Calculated properties

Task: estimate the r²SCAN+rVV10 result for a supported Co_6 cluster on bare TiC(100) (lowest heaped or upright form).
Answer: minimum Co–Co distance within the cluster 2.26 angstrom, nearest-neighbor distance to a surface C atom 1.85 angstrom, net Bader charge of the cluster 0.54 e, cluster net spin magnetic moment from Hirshfeld analysis 11.5 μB and cluster–support adhesion energy, E_adh (gas-phase cluster fixed in the adsorbed geometry as reference, positive for binding) 11.15 eV

Task: estimate the r²SCAN+rVV10 result for Co5/Ir(111) (lowest heaped or upright form).
Answer: minimum Co–Co distance within the cluster 2.34 angstrom, nearest-neighbor distance to a surface Ir atom 2.40 angstrom, net Bader charge of the cluster 1.29 e, cluster net spin magnetic moment from Hirshfeld analysis 10.7 μB and cluster–support adhesion energy, E_adh (gas-phase cluster fixed in the adsorbed geometry as reference, positive for binding) 11.03 eV

Task: estimate the r²SCAN+rVV10 result for a 6-atom cobalt nucleus on the clean monoclinic HfO2(-111) surface (lowest heaped or upright form).
Answer: minimum Co–Co distance within the cluster 2.23 angstrom, nearest-neighbor distance to a surface O atom 1.92 angstrom, net Bader charge of the cluster 0.60 e, cluster net spin magnetic moment from Hirshfeld analysis 12.1 μB and cluster–support adhesion energy, E_adh (gas-phase cluster fixed in the adsorbed geometry as reference, positive for binding) 7.44 eV